First-principles data

According to harmonic transition-state theory on RPBE//rev-vdW-DF2, the dissociation of adsorbed SiH3N(CH3)2 into adsorbed SiH2N(CH3)2 and adsorbed H on the Si-terminated (011) surface of IrSi (b < a < c setting) precovered with 19.1 Ir per nm² (surface cell area 1.57 nm²) (remark: the saddle is mainly another motion than the bond's breaking; may be too fast, as any rise to the separated fragments isn't counted) has a log10 of the reactive sticking coefficient at 300 °C of -2.4. According to r2SCAN ΔSCF, an In atom (neighbours O at 2.05, 2.07, 2.14, 2.24, 2.33 and 2.60 Å; nearest metal Zn at 2.98 Å) in amorphous phase of In-Ga-Zn-O with 1:3:6 cation stoichiometry (sample 5, generated by quenching, no defect introduced) (remark: not checked against measurements; a learned potential made the glass) has an In 3d core-level shift (CLS) from the mean In binding energy in the pristine film of 0.41 eV. According to RPBE//r2SCAN+rVV10, the etch step F(g) → F (on its neighbour Si), with the surface's C-Si parted (the first reaction of F• near the C-Si back bond of (*Si)3CF) on 4H-SiC(000-1) slab whose top C atoms each carry one F (0.98 nm² surface cell) (remark: not checked against measurements; on the hexagonally stacked one of this polytype's two terraces) has an energy of adsorption before the reaction step (negative if bound) of -0.11 eV and a reaction energy from the separated reactants to the product of -1.86 eV. According to DFT (r2SCAN), a titanium-on-gallium substitution paired with a carbon-on-oxygen substitution in β-Ga2O3 (space group #12) (charge +1, O position with CN 3 and d(O–Ga) = 1.84–1.94 Å, plus Ga position with CN 6 and d(Ga–O) = 1.94–2.07 Å) (remark: such values missed their lab check) has an initial-state shift in O 1s core-electron binding energy (ΔCEBE) from its perfect-crystal value, for a single atom 4.5 Å from the defect center of 0.48 eV and an initial-state shift in O 1s core-electron binding energy (ΔCEBE) from its perfect-crystal value, for a single atom 4.6 Å from the defect center of 0.48 eV. At the rev-vdW-DF2 on r2SCAN+rVV10 geometries level, a free-standing h-BN monolayer with one N vacancy and one C atom on its surface (two-sided asymmetry of the relaxed defect, with one side defined as upper) (remark: barely checked against measurements) shows an energy of the deepest site relative to adsorption on the pristine sheet of -9.76 eV. At the DFT (LDA) level, the polar Pca2₁ phase of HfO2 doped with C on 1.56% of anion sites and compensated by vacancies on 1.56% of O sites (variable-cell relaxation to zero stress, Hf32CO62 supercell) (remark: not checked against measurements) shows an average high-frequency dielectric constant ε_∞ of 5.31. At the r2SCAN+rVV10 level, the (010) surface of NiSi (indexed in Pnma with b as the shortest axis), initially clean, following adsorption of 0.9 sulfur atoms per nm² (1.13 nm² surface cell) (remark: a rebuilt layer, which a real surface needn't reach; the starting surface has a lower form) shows a q_Si from Bader analysis before modification, averaged over surface Si that will bond to 1 added S of 0.30 e, a post-modification mean Bader charge of surface Si bound to 1 added S of 0.86 e, an average backbond length to Ni before the modification for surface Si bound to 1 of the added S (intact backbonds only) of 2.386 Å and a final mean length of surviving Si–Ni back bonds at surface Si coordinated by 1 added S of 2.319 Å. At the rev-vdW-DF2 level, SiH2I2* → SiHI2* + H* over Si-terminated NiSi2(111) in the presence of 7.8 CO per nm² (surface cell area 1.15 nm²) (remark: the layer has a lower arrangement that the search missed; the surface itself rearranges; counts from the reactant's rearranged layer; the top may be too high, as its layer is in a higher form than the reactant's; the layer is metastable) shows a Si–H distance in the transition state, breaking bond of 1.81 Å, an imaginary frequency of the transition state (magnitude, rigid slab) of 168 cm-1, a q_ads(TS), net Bader charge of -0.25 e and a ΔE_ZPE‡ for the forward reaction of -0.07 eV. At the r2SCAN+rVV10 level, one Ca atom on free-standing monolayer GaS with one S vacancy in the upper face (where it lands from above, in a periodic sheet of 63 atoms) shows a highest occupied eigenvalue aligned to the electrostatic vacuum potential on the atom's side of -4.47 eV and a bottom empty electronic level, measured from the vacuum level on the side where the atom sits of -3.00 eV. According to hybrid DFT (HSE06), polar orthorhombic ZrO2 (space group Pca2_1) with 6.25% of the cations replaced by V and 3.12% of the anions replaced by N (no applied stress, one SQS realization with cell contents Zr30V2O62N2) has a direction-averaged clamped-strain static permittivity of 26.4, a long-axis (a) static dielectric constant, strain-clamped of 21.5, a static dielectric constant along b at fixed strain of 28.2 and a static dielectric constant along the polar c axis at fixed strain of 29.6. At the HSE06-D3(BJ)//r2SCAN+rVV10 with a CCSD(T) cluster correction level, the etch step (*N)2(*NH)SiF + HF(g) → (*N)2SiF2···*NH2 (HF adding across the Si-N back bond (to *NH); biaxially strained by +2%) on NH2/NH-terminated β-Si3N4(0001) (6.0 NH2/nm², 6.0 NH/nm²) (1.56 nm² surface cell) (remark: r2SCAN+rVV10 missed its lab check on barriers; a higher saddle may lie on the way) shows an activation barrier relative to the adsorbed reactants of 1.50 eV. At the PBEsol (partly with r2SCAN force constants) + T-matrix and Boltzmann transport level, Cu on Hf's site in monoclinic HfO2 (space group P21/c) (charge -2, 1 unpaired electron, Cu relaxed off the site, no free-carrier scattering, 1e20 defects/cm³, axes a < b < c) (remark: the same calculation in r2SCAN missed its lab check on dopants that give free carriers; the defect's scattering is probably a little low; leaves out scattering by the defect's spin or reorientation; the host's anharmonic force constants fit less well than usual) shows a lattice thermal conductivity along the a axis at room temperature of 10.1 W/(m K), a lattice thermal conductivity along the b axis at room temperature of 11.6 W/(m K) and a κ_ph (⊥ ab, T = 300 K) of 8.69 W/(m K). At the transition-state theory with Eckart tunneling on ωB97M-V//ωB97X-D3(BJ) level, the homogeneous gas-phase protolytic reaction between TaBr5 and H2O2 producing Ta(OOH)Br4 and HBr (remark: this method missed its lab check on rates) shows a log10(k_∞/k_coll) at 100 °C of -6.9, a log10(k_∞/k_coll) at 200 °C of -6.5, a log10(k_∞/k_coll) at 300 °C of -6.2 and a log10(k_∞/k_coll) at 400 °C of -5.9. According to LC-ωPBE, V_O near the interfaces of SiO2 on polar-terminated Al0.25Ga0.75N (1.1 Å into the amorphous SiO2 from interface 2, the N face, (000-1), of Al0.25Ga0.75N against SiO2, total charge 0, reaction: Si-Si + a free H atom → Si• + H-Si, or a bridge of H) (remark: one path at one site in one model; not checked against measurements) has an E_init relative to the isolated neutral site and a free H atom of 0.02 eV, an E_TS relative to the isolated neutral site and a free H atom of 0.98 eV and a final-state energy referenced to the neutral site and a free hydrogen atom of -1.01 eV. According to DFT-PBEsol, the band of the symmetric Mo-C stretch of C bonded to three Mo, O and Ru (mixed with the antisymmetric Ru-C stretch of C bonded to three Mo, O and Ru; the lower in wavenumber of 2 such; one mode per cell) at the reacting site after the step Ru(dmbd)(CO)3 → Ru(dmbd)(CO)2* + CO* (dmbd = 2,3-dimethylbutadiene) on clean Mo(110) surface (cell area 1.1 nm²) (remark: such values missed their lab check in r2SCAN+rVV10; the product may have lower forms) has a harm. freq. of 551 cm-1. At the DFT (r2SCAN) level, an H atom (neighbours In at 1.87 Å (which has 5 O), In at 1.88 Å (3 O); nearest O at 2.59 and 2.63 Å) at an O vacancy holding two H (charge 0; as two H on metals; the missing O was bonded to 3 In; nearest metals In at 1.8 Å, In at 2.2 Å, In at 2.3 Å, In at 3.1 Å and In at 3.3 Å) in amorphous InZnO_x (In/Zn = 5/1) (remark: such values missed their lab check, which had only other elements; a learned potential made the glass; includes a lasting rearrangement of the glass) shows a ²H quadrupolar coupling constant (C_Q) of 0.068 MHz and an electric field gradient asymmetry parameter of 0.20. At the DFT (r2SCAN) level, silicon on the hafnium site in zircon-type HfSiO4 (N↑ − N↓ equivalent to 1 μB at q = +1 and 0 μB at q = 0) (remark: the same atoms are lower as another defect) shows a mass-weighted displacement ΔQ between charge states +1 and 0 of 1.71 amu^½ Å and a maximum displacement of any atom between the q = +1 and q = 0 geometries of 0.07 Å. According to hybrid DFT (HSE06), interstitial O near the interface of amorphous HfO2 on amorphous In2O3 (1.7 Å into the amorphous HfO2 from interface 2, bonded to 2 In + 1 O at charge +2, bonded to 2 Hf + 1 In at charge -2) (remark: one site in one model; one charge is only metastable; the defect moves or rebonds away from this site; not converged with the cell's size; this method missed its lab check; includes rebonding) has a mass-weighted displacement ΔQ between charge states 0 and -1 of 33.1 amu^½ Å. At the LAK on r2SCAN geometries level, an O vacancy with one H 2.5 Å away (charge 0; as H on metal; the missing O was bonded to 1 In and 3 Ga; the metals nearest to the vacant site are Ga at 1.8 Å, Ga at 2.0 Å, Ga at 2.3 Å, In at 2.6 Å and Ga at 3.2 Å) in amorphous InGaO_x (In/Ga = 1/2) (remark: not checked against measurements; a learned potential made the glass; this form is never the stable one in HSE06) shows a standard deviation of the complete electron paramagnetic resonance line shape from hyperfine coupling to indium, gallium and hydrogen nuclei of 85.8 mT, a standard deviation σ of the entire In, Ga and H hyperfine pattern in ESR after removing the nucleus with the largest contribution of 12.1 mT and a spin-density participation ratio normalised to a cell of about 180 atoms of 0.034. According to ωB97X-D3(BJ), the homogeneous gas-phase protolytic reaction between BCl3 and CH3C(O)OH producing BCl2OC(CH3)(O) and HCl has a r_H–Cl (new bond in product 2) of 1.28 Å and a MBO of the newly formed H–Cl bond in product 2 of 0.99. According to r2SCAN on HSE06 geometries, F on O's site next to Nb on Zr's site in monoclinic ZrO2 (space group P21/c) (charge 0, spin 1, on the O site with 3 Zr at a mean 2.09 Å, about C1 symmetry, nucleus: Nb with 6 O at 2.09 to 2.28 Å and 1 F at 2.22 Å, part of the defect and with the most spin) (remark: transition-metal guests' couplings missed their lab check; the orbital term is left out, and may be large; in a test radical the isotropic part was over 25% off the all-electron value) has an axial part (A∥ − A_iso)/2 of the niobium-93 hyperfine tensor of -22.4 MHz. According to r2SCAN with HSE06 band edges, an iridium-on-cerium substitution in ceria (CeO2) (space group #225) (remark: spin-orbit coupling matters here, and is left out; less sure for a partly filled d or f shell; r2SCAN misplaces the host's 4f levels; a charge may not be stable; the host's gap may be too narrow) has an E(+1/0) - E_VBM of 2.24 eV, a donor ionization energy (+1/0) of 1.39 eV, an acceptor ionization energy (0/-1) of 2.48 eV and an E_CBM - E(0/-1) of 1.15 eV. According to PBEsol ΔSCF on r2SCAN+rVV10 geometries, a surface Co atom (bonded to 9 Co, and to Co of the adsorbate; level with the adsorbate-free surface's top heavy atom; one of 3 alike) beside the adsorbed product of the step Co(C5H5)(CO)* → Co(C5H5)* + CO* (earlier: CoCp(CO)2 dissociates at its bond to CO) on clean Co(0001) surface (adsorbate coverage of 1.19 per nm²) (remark: its lab check passed, but had no case like this; the product may have lower forms; about the mean of a spin-split line) has a cobalt 2p3/2 core-electron binding energy shift (ΔCEBE) from the same level in the substrate of -0.01 eV. At the DD-r2SCAN level, an oxygen interstitial paired with a germanium-on-aluminum substitution in sapphire (Al2O3) (minimum-energy configuration at every charge state) (remark: not checked against measurements) shows a ΔV_rel (q = -1, E_F = E_V) of 10.0 Å^3, a relaxation volume of the defect with charge -1, electron chemical potential at the CBM of 1.9 Å^3, a rate of change of the formation energy with equibiaxial tensile strain in (001), charge -1, Fermi level at the top of the valence band of -419 meV/%, a dE_f/dε for uniaxial stress ∥ [100] (ε > 0 in tension, q = -1, E_F = E_VBM, min. over orientations) of -162 meV/% and a maximum strain derivative of the defect formation energy over orientations, uniaxial tension along [100], charge state -1, Fermi level at the VBM of -128 meV/%.